DFT-r2SCAN run on underdense amorphous InGaZnO4 of density 5.24 g/cm³, Zn atom (bonded to 4 O at 1.96 to 2.14 Å), defect-free quenched configuration #5 (remark: such values missed their lab check; a learned potential made the glass) finished: C_Q(⁶⁷Zn) = 18.4 MHz, ηQ = 0.84